DFT results

Calculations on the (10-11) surface of Pd2AuSn4 (R-3m) (7.5 Å film) with HSE06 hybrid DFT (remark: doubtful) yield a workfunction of 4.30 eV. With HSE06 hybrid DFT, we obtain for a (100) slab of ordered In0.8Al0.2N (I-4m2) (6.9-Å-thick slab) (remark: doubtful: the cells may differ in a second way, such as a distortion that only some of them made, so their differences needn't come from the stated change) a theoretical electronic band gap of 1.44 eV. Calculations on Ge-site Ga (site 2 of 2) in Ge2 O6 Ti1 Zr1 (R3m) (sublattice concentration 1/6) with WC (remark: doubtful: it includes the strain energy of another functional's geometry) yield a substitutional energy of 0.68 eV. With r2SCAN+D3(BJ)-ATM, we obtain for C-site O (site 3 of 3) in C5 N1 Ti3 V3 (P4/mmm) (sublattice concentration 1/20) (remark: doubtful: it includes the strain energy of another functional's geometry) a substitutional energy of -4.30 eV. Calculations on Bi1 Pt2 Sn1 (P-6m2) with DFT (PBEsol) yield a cell volume per atom of 21.3 Å^3/atom. With MACE-MPA-0+D3(BJ) (machine-learned potential), we obtain for the (010) surface of SrSO3 (P21/m) (10.5 Å film) a γ_surf of 0.74 J/m². With HSE06 hybrid DFT, we obtain for S-site Bi (4-fold site) in Cl2 Li5 P1 S4 (Amm2) (dopant: Bi, 6.25%) (remark: doubtful: the cells may be in different spin or electronic states, so their differences needn't come from the stated change) a theoretical largest spacing between adjacent energy levels near the Fermi level of 1.134 eV. Calculations on ZnGa2SeTe3 (P1) with HSE06 hybrid DFT yield a m_h* (harmonic average over directions) of 0.275 m0. With r2SCAN meta-GGA, we obtain for a neutral Te-on-S antisite defect (site 2 of 4) in Ga1 In3 S4 Te2 (Cm) (cell size N_atoms = 30) a density of electronic states g(E) within roughly 0.4 eV on either side of the Fermi level of 0.061 states/eV per atom. Calculations on Lu substituting for Y in double perovskite Ba2YSbO6 (Fm-3m) (1 in 4) with HSE06 hybrid DFT yield a substitutional energy of 0.09 eV. Calculations on C4 Hf2 Nb1 Ta1 (I4/mmm) with HSE06 hybrid DFT yield a density of electronic states g(E) within roughly 0.4 eV on either side of the Fermi level of 0.223 states/eV per atom. Calculations on Ga4 S7 Se1 Zn2 (Pm) with DFT-LDA (remark: doubtful: it includes the strain energy of another functional's geometry) yield an excess enthalpy over a mechanical mixture of R3m ZnGa2Se4 and R3m ZnGa2S4 of 2.671 meV per atom. With r2SCAN+D3(BJ), we obtain for Sb substituting for Se (site 6 of 7) in Ti2Pt2SSe7 (P3m1) (1 in 21) a density of electronic states g(E) within roughly 0.4 eV on either side of the Fermi level of 0.292 states/eV per atom. Calculations on a (11-20) slab of ordered CdS0.5Te0.5 (R3m) (4.4-Å-thick slab) with WC yield an electron affinity of 3.47 eV. With PET-OMat-S (machine-learned potential), we obtain for Cd1 P2 Rb4 (R-3m) an isotropic shear modulus μ (Hill approximation) of 5.99 GPa, a Young's modulus (Voigt–Reuss–Hill average) of 15.67 GPa, an elastic tensor component C11 of 23.45 GPa, an elastic tensor component C12 of 8.49 GPa, an elastic tensor component C13 of 7.10 GPa and an elastic tensor component C33 of 31.48 GPa. Calculations on Ag7 Ni1 (Fmmm) with r2SCAN meta-GGA yield a density of electronic states g(E) within roughly 0.4 eV on either side of the Fermi level of 0.401 states/eV per atom. Calculations on a two-dimensional (2D) nanosheet of In1 Sb1 Sn1 Te4 (R3m) (2L) with HSE06 hybrid DFT yield a theoretical electronic band gap of 0.30 eV. Calculations on Cd1 Cu2 Si1 Te4 (Pmn21) with SevenNet-l3i5+D3(BJ) (machine-learned potential) yield a cell volume per atom of 27.3 Å^3/atom. Calculations on the (11-20) surface of Rh3NiGa2 (P-3m1) (8.4 Å film) with r2SCAN+rVV10 (remark: doubtful: it includes the strain energy of another functional's geometry) yield a γ_surf of 2.21 J/m². Calculations on a neutral Ga-on-B antisite in LaNi3GaB (P-31m) (36-atom cell) with r2SCAN meta-GGA yield an average outward breathing displacement of the defect's nearest neighbours of 0.239 angstrom and a largest host-atom relaxation distance of 0.242 angstrom. Calculations on Fe1 Nb1 P1 (Pnma) with r2SCAN meta-GGA yield a Debye temperature from elastic constants of 621.5 K. With r2SCAN+SOC, we obtain for Pd-site Au in Lu1 Pd2 Si2 (I4/mmm) (sublattice concentration 1/10) a density of electronic states g(E) within roughly 0.4 eV on either side of the Fermi level of 0.427 states/eV per atom. With r2SCAN meta-GGA, we obtain for Fe2 Ni3 (C2/m) an enthalpy of formation of -0.07 eV/atom. Calculations on a two-dimensional (2D) nanosheet of Mo2 S2 Se1 Te1 (C2/m) (3L) with DFT-LDA yield a theoretical direct gap E_g,dir of 1.324 eV.